formula & symmetry & system & functional & remark & principal ¹⁷⁷Hf hyperfine value (smallest in size) [MHz] & principal ¹⁷⁷Hf hyperfine value (middle in size) [MHz] & principal ¹⁷⁷Hf hyperfine value (largest in size) [MHz] \\
\hline
polar orthorhombic HfO$_{2}$ & Pca2$_{1}$, no. 29 & tungsten-on-hafnium substitution, charge +1, spin 1/2, about C1 symmetry, nucleus: Hf with 7 O at 2.02 to 2.24 Å, 3.39 Å from the atom with the most spin & DFT-HSE06 & hardly checked against measurements for such a metal; the electron may be partly the host's own; the isotropic part lacks core polarization & 12.1 & 12.6 & 14.2 \\